Computed values

Compound	Symmetry	Case	Theory	Remark	Result
ferroelectric LiTaO3	R3c	Ti on Li's site	DFT-r2SCAN	-	Bader charge of the Ti atom in charge state +3 2.35 e; Bader charge of the Ti atom in charge state +2 2.07 e; Bader charge of the Ti atom in charge state 0 1.76 e; Bader charge of the Ti atom in charge state -1 1.66 e
bare Cu(111)	-	S atom (bonded to 3 Cu of the surface) of adsorbed atomic S, coverage 1.14 per nm²	RPBE ΔSCF on r2SCAN+rVV10 geometries	-	S 2p3/2 binding energy (referenced to the Fermi level, calibrated to one measured line) 160.79 eV
sixth transition state in the aqueous cleavage of the Si-N bond of Si(NH2)3-NHSiH3 (a cluster model of silicon nitride) by water (helped by H3PO4)	-	3 further explicit waters, etchant at 1 mol/L, associative path; at this point: Si-N breaks	ωB97M-V/SMD//B3LYP-D4	-	Si(central)–N(leaving) Wiberg index 0.14; net atomic charge of the silicon centre from intrinsic atomic orbitals 1.79 e; partial charge on the leaving nitrogen from intrinsic atomic orbital analysis -1.00 e
Br adsorbed on clean Al(110), coverage 1.1 nm⁻²	-	lateral cell area of 0.90 nm²	RPBE//r2SCAN+rVV10	r2SCAN+rVV10 missed its lab check on level shifts	electronic work function 4.52 eV; work function change relative to the unmodified surface 0.50 eV